{"compound": "ilmenite-type NiMnO₃", "method": "r2SCAN+U", "Pugh's ratio B/G": 1.90, "longitudinal wave speed c_L [km/s]": 7.87, "shear wave velocity [km/s]": 4.38, "v_m [km/s]": 4.87, "Debye characteristic temperature [K]": 686, "minimum lattice thermal conductivity κ_min [W m-1 K-1]": 2.1}
{"compound": "orthorhombic BaMg₄Ga", "space_group": "#51", "method": "DFT (r2SCAN)", "remark": "metallic, and in good metals electrons carry most of the heat", "Pugh's ratio B/G": 1.50, "longitudinal wave speed c_L [km/s]": 4.28, "shear wave velocity [km/s]": 2.54, "v_m [km/s]": 2.81, "Debye characteristic temperature [K]": 278, "minimum lattice thermal conductivity κ_min [W m-1 K-1]": 0.57}
{"compound": "Ta4Nb5In", "space_group": "P4/mmm", "method": "DFT (r2SCAN)", "remark": "metallic, and in good metals electrons carry most of the heat", "Pugh's ratio B/G": 3.56, "longitudinal wave speed c_L [km/s]": 4.51, "shear wave velocity [km/s]": 2.04, "v_m [km/s]": 2.30, "Debye characteristic temperature [K]": 259, "minimum lattice thermal conductivity κ_min [W m-1 K-1]": 0.69}
{"compound": "monoclinic Ba₆AsP₂N", "space_group": "#14", "method": "r2SCAN+rVV10", "Pugh's ratio B/G": 3.06, "longitudinal wave speed c_L [km/s]": 3.24, "shear wave velocity [km/s]": 1.54, "v_m [km/s]": 1.74, "Debye characteristic temperature [K]": 159, "minimum lattice thermal conductivity κ_min [W m-1 K-1]": 0.33}